Compound & Symmetry & Case & Functional & Density of states within about 0.2 eV of the Fermi level [states/eV per atom] \\
\hline
TiAuB & Cmcm & on the lattice of TiCuB & BEEF-vdW & 0.321 \\